Formula & Method & Result \\
\hline
F-43m BP(110) on P213 FeSi(110) & r2SCAN+rVV10 with HSE06 band edges & hole barrier from BP into FeSi -0.03 eV; electron barrier from FeSi into BP 0.46 eV \\
LaPd5 on H-terminated diamond(111) & r²SCAN & interfacial energy -0.38 J/m^2 \\